First-principles data

Calculations on Al1 B3 N3 P1 [Imm2] (at 4.5 GPa) with DFT-PBE yield a theoretical smallest direct gap of 2.032 eV. Calculations on Cs1 F6 Mg2 Rb1 [P4/mmm] with DFT-r2SCAN yield a theoretical smallest direct gap of 8.218 eV. With r2SCAN0, we obtain for schiavinatoite (BNbO4) a theoretical smallest direct gap of 5.176 eV. With PBE+D3(BJ), we obtain for Hg1 K2 Se4 Si1 [I-4] a theoretical smallest direct gap of 1.474 eV. With DFT-r2SCAN, we obtain for MoSTe [R3m] (-1.5% biaxial strain in the (0001) plane) a theoretical smallest direct gap of 1.328 eV. Calculations on Pb5 S1 Se2 Te2 [R3m] ((0001)-plane biaxial strain: +2.4%) with LAK yield a theoretical smallest direct gap of 1.032 eV. With HSEsol, we obtain for Cs1 In1 Mo1 O8 W1 [P3m1] a theoretical smallest direct gap of 5.693 eV. With HSE06@PBE, we obtain for TaSbO5 [Amm2] a theoretical smallest direct gap of 3.585 eV. With WC, we obtain for Al2 Ga1 P3 [P3m1] a theoretical smallest direct gap of 1.996 eV. With DFT-HSE06, we obtain for Al1 Cu2 In1 O4 [P-3m1] ((10-10)-plane biaxial strain: -1.5%) a theoretical smallest direct gap of 3.569 eV. With r2SCAN+rVV10, we obtain for S1 Se1 Sn1 [C2/m] a theoretical smallest direct gap of 1.281 eV. Calculations on InScAl2N4 [P3m1] (+1% biaxial strain in the (10-10) plane) with rVV10 yield a theoretical smallest direct gap of 1.390 eV. Calculations on Br4 Cd1 Sn1 [P4/nmm] with HSE06@PBE yield a theoretical smallest direct gap of 1.372 eV. Calculations on SbP4TaO10 [Pc] with HSE06@PBE yield a theoretical smallest direct gap of 2.857 eV. In experiments on unstrained BaTiO3 (Pm-3m), the band gap is 3.41 eV (thermal gap from high-temperature equilibrium conductivity (above 600 C), conductivity minimum vs PO2). With DFT-HSE06, we obtain for barium metatitanate (BaTiO3) [Pm-3m] (lattice fixed to that of PbTiO3) a theoretical smallest direct gap of 3.355 eV. With PBE0@PBE, we obtain for Se5 Te3 W4 [P3m1] a theoretical smallest direct gap of 2.188 eV. Calculations on CaMg2AsBi [P3m1] with PW91 yield a theoretical smallest direct gap of 0.613 eV. Calculations on NaLi3C2O6 [C2/m] with HSE06@PBE yield a theoretical smallest direct gap of 5.755 eV. With GW (G0W0 from PBEsol), we obtain for Hf1 O8 Ti3 [C222] a theoretical smallest direct gap of 3.879 eV. Calculations on B4 In2 N3 P3 [Amm2] (at 2 GPa) with PBE+D3(BJ) yield a theoretical smallest direct gap of 0.554 eV. With DFT-PBEsol, we obtain for ScGe2NbO6 [Amm2] a theoretical smallest direct gap of 2.863 eV. Calculations on TiSi2O6 [C2] with DFT-PBEsol yield a theoretical smallest direct gap of 4.322 eV. Calculations on hafnium zirconate (HfZrO4) [P-4m2] with vdW-DF-cx yield a theoretical smallest direct gap of 4.299 eV. Calculations on As1 Br4 Cu1 [C2/m] with HSE06+D3(BJ) yield a theoretical smallest direct gap of 1.486 eV.